Calculations on Ca₂CuNiN₂ (space group Pmmm) with r2SCAN yield a net magnetic moment of 0.00 μB per atom.
Calculations on Ca₂DySi₃ (space group Cmcm) with r2SCAN (remark: 4f moments left out) yield a net magnetic moment of 0.00 μB per atom.
Calculations on cubic Laves phase CuBe₂ with PBE yield a net magnetic moment of 0.00 μB per atom.
With r2SCAN+rVV10, we obtain for CsCdPO₄ (space group I4̄) a net magnetic moment of 0.00 μB per atom.
With LDA, we obtain for LaNiGeSi (space group Cmcm) a net magnetic moment of 0.00 μB per atom.
With r2SCAN, we obtain for Ca3Ni8Ag (space group Cm) a net magnetic moment of 0.21 μB per atom.
With r2SCAN, we obtain for CeTaC₂ (space group Pnma) a net magnetic moment of 0.00 μB per atom.
Calculations on SrAgSF (space group Ibca) with r2SCAN yield a net magnetic moment of 0.00 μB per atom.
With r2SCAN, we obtain for Tb₂Al₃C₃H₂ (space group P6₃/mmc) (remark: 4f moments left out) a net magnetic moment of 0.00 μB per atom.
With r2SCAN+rVV10, we obtain for AcIr₃B (space group Pm3̄m) a net magnetic moment of 0.00 μB per atom.
Calculations on RaSrNi₂Si₂ (space group Pcca) with r2SCAN yield a net magnetic moment of 0.00 μB per atom.
Calculations on EuMo₆S₈ (space group R3̄) with r2SCAN (remark: the magnetic order is undecided) yield a net magnetic moment of 0.40 μB per atom.